DFT results

IrAu8 (No. 139) was studied in vdW-DF-cx (remark: doubtful: it includes the strain energy of another functional's geometry), where its formation energy equals 0.16 eV atom⁻¹.

Within PBEsol, a neutral Cu antisite on the S site in KCuS (No. 194) (relative to the pure elements, supercell of 24 atoms) is found to have a formation energy of 4.39 eV.